| formula | system | method | remark | electric quadrupole coupling constant C_Q of the O-17 nucleus [MHz] | electric field gradient asymmetry parameter |
|---|---|---|---|---|---|
| InGaZnO4 in a low-density amorphous state at 5.24 g/cm³ | O atom (bonded to 2 In and 1 Ga at 1.84 to 2.11 Å), pristine structure from quench run 5 | r2SCAN meta-GGA | such values missed their lab check; a learned potential made the glass | 4.87 | 0.29 |